Calculated properties

[r²SCAN+rVV10 on rescaled rev-vdW-DF2 geometries] Sn substituting for one Al atom at a depth of 4.1 Å in Al/Co-terminated CoAl(110) (remark: the same calculation in rev-vdW-DF2 missed its lab check on pure metals; the slab may have a lower magnetic state): energy to substitute tin for aluminum, with solid α-tin and solid aluminum as reservoirs = 2.12 eV
[PBEsol] orthorhombic AlCu3 [Pmmn], randomly placed Al vacancies, concentration 25% on the aluminum sublattice, 6.2 per 100 sites overall: g(EF), electronic density of states per atom at the Fermi level = 0.31 states/(eV atom)
[r²SCAN with semicore states] amorphous InGaZnO4 of low density (5.24 g/cm³), O atom (bonded to 1 Ga and 2 Zn at 1.84 to 1.92 Å), defect-free, quenched sample 4 (remark: such values missed their lab check; a learned potential made the glass): C_Q(¹⁷O) = 5.35 MHz
[optB88-vdW//rev-vdW-DF2] the reaction Al(CH3CH(CH2)CH3)2Cl* → Al(CH3CH(CH2)CH3)Cl* + CH3CH(CH2)CH3* on Al/Sc-terminated Al3Sc(111) (remark: this method puts whole depositions too far uphill): reaction energy for separately adsorbed reactants and products = 0.04 eV
[r²SCAN] cubic CoSi2 (cobalt disilicide) [Fm-3m], fluorite phase, relaxed tensile test along [100], constant confining pressure of 8 GPa, σ and ε referenced to the hydrostatically compressed crystal (remark: run without spin, though a magnetic state lies lower at the highest stress): lowest vibrational frequency of a small supercell strained 12.5% in tension (rigid translations removed, imaginary shown as negative) = -0.55 THz
[rev-vdW-DF2] reaction Mo(CH2CHCH2)Cp(CO)2* + O* → Mo(CH2CHCH)Cp(CO)2* + OH* on Mo(110) (remark: this method puts whole depositions too far uphill): reaction energy for separately adsorbed reactants and products = -0.02 eV
[r²SCAN] amorphous In-Ga-Zn oxide (In:Ga:Zn = 3:1:1), O atom (bonded to 3 In and 1 Ga; 2.94 Å from the defect) at an O vacancy (charge 0; the missing O was bonded to 2 In and 1 Ga; nearest metals Ga at 1.6 Å, In at 1.9 Å, In at 2.6 Å, In at 3.5 Å and In at 3.7 Å) (remark: not checked against measurements; a learned potential made the glass; it may ionize in a larger cell; with the core hole its sign may differ): initial-state ΔBE(O 1s) vs. the O mean in the defect-free film = -0.07 eV, initial-state O 1s core-level binding energy shift relative to the same atom in the defect-free structure = 0.02 eV
[PBEsol] β-Si3N4(0001) with 6.0 NH2 and 6.0 NH per nm², band of the antisymmetric N-H stretch of weakly hydrogen-bonded NH2 bonded to Si (4 modes per cell) at the reacting site before the step N-H* + Hf(MeCp)2Me(OMe) → N-Hf(MeCp)2(OMe)* + CH4, 1.5 nm² cell (remark: not checked against measurements): per-cell infrared absorption intensity for light polarized normal to the surface = 30 km/mol